First-principles data

indium gallium sulfide InGaS2 [R3m], sheet, 2 layers by HSE06@PBE (remark: doubtful) -> valence band maximum below the vacuum level 6.83 eV
Al2PAs(11-20) surface [R3m], 7.9 Å film by LDA -> valence band maximum below the vacuum level 5.63 eV
HfSiO4(0 1 0) surface [Cmmm], 6.6 Å film by PBEsol -> valence band maximum below the vacuum level 7.28 eV
InBP2(11-20) surface [R3m], 7.3 Å film by PBEsol -> valence band maximum below the vacuum level 5.02 eV
CdHgTe2 [Pmc21], (110) surface, 11.9 Å film by HSE06 -> valence band maximum below the vacuum level 5.55 eV
Mg2ZnO3, (001) film, about 9 Å thick ({110} on the underlying cubic axes), with Cd for the outermost Mg by LDA -> valence band maximum below the vacuum level 4.80 eV
alpha-AgGaO2 [R-3m], (11-20) surface, 6.0 Å film by HSE06@PBE -> valence band maximum below the vacuum level 6.38 eV
GeTiO3, Al dopant on a Ge site in a sheet, 1 in 6 by HSE03 (remark: doubtful) -> valence band maximum below the vacuum level 4.50 eV
ilmenite-type MgSiO3(0001) surface, 13.7 Å film by RPBE+D3 -> valence band maximum below the vacuum level 4.74 eV
α-quartz SiO2(0001) surface, 5.5 Å film by revPBE -> valence band maximum below the vacuum level 8.12 eV [experiment: SiO2 (amorphous): ionisation energy = 9.4 eV]
marcasite-type RuSb2(0 1 0) surface, 16.7 Å film by HSE06 (remark: doubtful: the step to a band edge, which was taken from another method's bands, may not hold here) -> valence band maximum below the vacuum level 4.92 eV
Sn2SiGe3 [Imm2], (100) surface, 8.3 Å film, hydrogen-capped by PBE -> valence band maximum below the vacuum level 4.42 eV
BSb, (110) film, about 8 Å thick by PBEsol -> valence band maximum below the vacuum level 4.82 eV
Ga2TeSe [R3m], sheet, 1 layer by PBE0@PBE (remark: doubtful) -> valence band maximum below the vacuum level 5.82 eV
Ga2SeS, neutral S-on-Se antisite in a sheet, 36-atom cell by HSE06@PBE (remark: doubtful) -> valence band maximum below the vacuum level 6.27 eV
strontium zirconium oxide SrZrO3 [Pnma], (0 0 1) surface plane, 8.6 Å film by r2SCAN -> valence band maximum below the vacuum level 6.00 eV